Q: What does r²SCAN give for Fe on Mo's site at the top of the slip by 1/2[1-11] on (110) in Mo (space group Im-3m)?
A: The Bader charge of Fe (on the site nearest the fault plane) is -0.05 e, the distance from Fe to its nearest atom (on the site nearest the fault plane) is 2.692 Å, the Bader charge of Fe (far from the fault) is 0.01 e, the distance from Fe to its nearest atom (far from the fault) is 2.727 Å and the relaxation volume (far from the fault) is -2.8 Å³.

Q: What does DD-RSH-CAM give for a Ge_C center in silicon carbodiimide nitride (space group Aea2)?
A: The transition level above valence band (+2/+1) is 0.54 eV, the transition level below conduction band (+2/+1) is 6.92 eV, the transition level above valence band (+1/0) is 1.32 eV, the transition level below conduction band (+1/0) is 6.15 eV, the transition level above valence band (0/-1) is 3.76 eV and the transition level below conduction band (0/-1) is 3.71 eV.

Q: What does ωB97M-V//ωB97X-D3(BJ) give for PtI(g) + e⁻ → Pt⁻(g) + I(g) (remark: not checked against measurements; unsure, as CCSD(T) disagrees; includes a large, rough spin-orbit shift)?
A: The thermochemical threshold energy at 0 K is 0.77 eV.

Task: estimate the HSE06 at r2SCAN's lattice result for the (H_i + B_Si) complex in hafnium silicate (space group I4_1/amd) (charge 0, C1 symmetry, local vibrational mode: the highest of 4, mainly a stretch of O-H).
Answer: harmonic wavenumber 3716 cm-1

Task: estimate the LAK on r2SCAN geometries result for an O atom (bonded to 2 In and 1 Ga; 2.82 Å from the defect) at an O vacancy (charge 0; the missing O was bonded to 1 In and 2 Ga; nearest metals Ga at 1.4 Å, In at 1.9 Å, Ga at 2.0 Å, In at 3.5 Å and In at 3.6 Å) in amorphous indium gallium zinc oxide with an atomic ratio of In:Ga:Zn = 4:1:1 (remark: such values missed their lab check; a learned potential made the glass).
Answer: quadrupole coupling C_Q of ¹⁷O 3.61 MHz

Task: estimate the r²SCAN result for the aluminum-terminated (110) face of theta-phase CuAl2 after adsorption of one silicon atom per cell (cut with its top layer 1.35 Å above the next (Al) layer, termination variant 1, 163 Å² surface cell).
Answer: mean Al-Si bond length between added atoms and the substrate 2.60 Å

Task: estimate the PBE0-D3(BJ) result for gaseous InCl3(NHMe2).
Answer: dipole moment 6.26 D, HOMO energy -8.66 eV, calculated HOMO-LUMO gap 7.05 eV, zero-point energy 260.7 kJ/mol, standard entropy at 298 K 449 J/(mol K) and harmonic wavenumber of the strongest infrared band 367 cm-1

Q: What does RPBE//r2SCAN+rVV10 give for the reaction Hf(CH3COO)2* + CH3COOH(g) → Hf(CH3COO)3* + H* (on O) at a top Hf atom (originally bonded to 5 O) on bare amorphous HfO2 (1.19 nm² cell) (remark: not checked against measurements; a state may be metastable; one patch of a glass that a learned potential made)?
A: The reaction energy of the ligand's uptake is 0.20 eV.

Task: estimate the B3LYP-D4/C-PCM result for the first transition state in the aqueous oxidation of the Si-Si bond of Si(OH)3-SiH3 (a cluster model of silicon) by HO2⁻ (6 further explicit waters, etchant at 1 mol/L, multistep oxidation; at this point: Si-O forms).
Answer: Si-Si distance (bond to the leaving group) 2.338 Å, magnitude of the imaginary frequency 102 cm-1, Si-O distance (forming bond) 2.417 Å and angle between the forming bond and the bond to the leaving group 75 degrees

Q: What does r2SCAN on HSE06 geometries give for the (V_Si + O_C) complex in 3C-silicon carbide (space group F-43m) (3C polytype, charge +1, spin 3/2, about C3v symmetry, nucleus: O with 3 Si at 1.84 to 1.85 Å, part of the defect, 3.5 Å from the atom with the most spin) (remark: a state with opposed spins is lower; not HSE06's ground state; in a test radical the isotropic part was over 25% off the all-electron value)?
A: The isotropic ¹⁷O hyperfine coupling a is -2.35 MHz and the axial ¹⁷O hyperfine coupling b (A∥ = a + 2b) is -0.87 MHz.

Task: estimate the r2SCAN+rVV10 result for an O vacancy near the interface of amorphous HfO2 on amorphous InGaZn4O7 (0.2 Å into the amorphous HfO2 from interface 1, total charge 0, reaction: the O vacancy + H2 → 2 H on its cations) (remark: one path at one site in one model; not checked against measurements).
Answer: reaction energy (final less initial state) -1.50 eV

Q: What does LAK give for nitrogen interstitial in an amorphous HfO2 capacitor stack with Ru(0001) electrodes (1.0 Å from the outermost atomic plane of the electrode at interface 1, 10.5×10¹³ cm⁻²) (remark: one site in one model; only its sign was checked against measurements)?
A: The shift of the electron barrier (positive if the effective work function rises) is 0.04 eV.

Task: estimate the HSE06 + transition-state theory with r2SCAN prefactors result for hydrogen interstitial (H_i) in amorphous Ga2O3 (realization no. 8 of the 180-atom cell) (remark: a learned potential made the glass; the activation energy is too high, to judge by measurements).
Answer: log10 of the defect's diffusivity in cm²/s (at 100 °C, Fermi level at the conduction band minimum, with trapping at charge -1) -19.1, log10 of the defect's diffusivity in cm²/s (at 200 °C, Fermi level at the conduction band minimum, with trapping at charge -1) -15.5, log10 of the defect's diffusivity in cm²/s (at 300 °C, Fermi level at the conduction band minimum, with trapping at charge -1) -13.1 and log10 of the defect's diffusivity in cm²/s (at 400 °C, Fermi level at the conduction band minimum, with trapping at charge -1) -11.4

Task: estimate the HSE06 result for the (V_O + Cl_O) complex in alpha-alumina (space group R-3c) (lowest-energy state along the hop path) (remark: a rival form or path lies close; the pair may not be bound; not checked against measurements).
Answer: lowest principal value of the elastic dipole (positive if it expands the crystal) (charge +3, Fermi level at the valence band top) 12.1 eV, middle principal value of the elastic dipole (positive if it expands the crystal) (charge +3, Fermi level at the valence band top) 18.6 eV and highest principal value of the elastic dipole (positive if it expands the crystal) (charge +3, Fermi level at the valence band top) 52.2 eV

Task: estimate the PBEsol ΔSCF on r2SCAN+rVV10 geometries result for a surface Cu atom (bonded to 9 Cu, and to Cl and Al of the adsorbate; 0.1 Å above the adsorbate-free surface's top heavy atom) beside intact adsorbed AlMe2Cl on bare Cu(111) surface (surface coverage 1.14 nm⁻²) (remark: its lab check passed, but had no case like this).
Answer: core-level Cu 2p3/2 binding energy (from the Fermi level, calibrated to one measured line) 932.70 eV and core-level Cu 2p3/2 binding-energy shift (relative to the substrate's own line) -0.11 eV

Q: What does PBEsol give for a large island of monatomic height on the (111) surface of iridium (space group Fm-3m) (unreconstructed, Wulff construction at 0 K from the close-packed A (square microfacet) and B (triangular microfacet) steps and the open step along [11-2]) (remark: the same calculation in r2SCAN+rVV10 missed its lab check)?
A: The ratio of the island's greatest width to its least is 1.15, the share of the island's perimeter (taken by the A step) is 41 %, the share of the island's perimeter (taken by the B step) is 59 % and the share of the island's perimeter (taken by the open step along [11-2]) is 0.0 %.